[LMBJ] CdInPTe [R3m]: mean electron effective mass = 0.10 electron masses
[DFT (PBEsol)] Ba2MgCd3Ge4 [C222], -1% biaxial strain in the (001) plane: lowest optical phonon at the zone centre (negative if imaginary) = 32.68 cm⁻¹
[PET-MAD-S 1.6 (machine-learned potential)] La2Rh [R-3m] (remark: without LO-TO splitting): highest zone-center phonon frequency = 135 cm⁻¹
[DFT (PBEsol)] NbV2C2 [R-3m]: elastic constant C33 = 434.5 GPa, elastic constant C44 = 102.5 GPa, Poisson's ratio (Hill average) = 0.265, longitudinal speed of sound in a polycrystal = 8.038 km/s, transverse speed of sound in a polycrystal = 4.543 km/s, elastic Debye temperature = 678.4 K
[TM] CaSc2HfO6 [R-3] (remark: doubtful): hole mass (harmonic mean over directions) = 1.154 m_e
[rSCAN] lonsdaleite Ge, under biaxial strain of +2.4% in the (11-20) plane: energy relative to the unstrained cell = 13.28 meV/atom, mean in-plane stress, positive in tension = 3.741 GPa
[DFT (PBEsol)] GaAlNP [P3m1], +3% strain applied along the [0001] axis: lowest optical phonon at the zone centre (negative if imaginary) = 113.8 cm⁻¹
[MS1] ZnSe [R3m]: calculated smallest direct gap = 1.686 eV [expt.: ZnSe (cubic, F-43m): band gap 2.8 eV]
[DFT (PBEsol)] In5GaAs6 [C222]: elastic Debye temperature = 247.2 K
[PET-MAD-S 1.6 (machine-learned potential)] Hf2N [P42/mnm]: volume = 15.3 Å³ per atom
[B3PW91] BeS [P42/mnm], +4.5% (001) biaxial strain, out-of-plane dimension fixed: calculated band gap = 5.01 eV [expt.: unstrained BeS (F-43m): band gap 5.5 eV]
[HSE06 hybrid DFT] TaNb2RuN4 [Pmm2]: formation energy = -0.75 eV per atom
[HSE06 hybrid DFT] HfZrTi2Ni4Ge4 [Pm]: density = 7.891 g/cm³, mean distance to the nearest neighbour = 2.424 Å, lattice constant a = 7.001 Å, lattice constant b = 4.043 Å, lattice constant c = 7.021 Å, β of the conventional cell = 109.4 °
[LDA+SOC] Fr2SeS2 [Cmc21] (remark: doubtful: it includes the strain energy of another functional's geometry): energy of mixing from Fr2Se3 and Fr2S3 in the Cmc21 structure = -0.611 meV/atom
[MACE-MPA-0 (machine-learned potential)] Cu4As [I4/m]: formation energy = 0.04 eV per atom
[PET-MAD-S 1.6 (machine-learned potential)] LuTaO4 [P2/c], +2.4% strain applied along the [010] axis (remark: without LO-TO splitting): highest zone-center phonon frequency = 790 cm⁻¹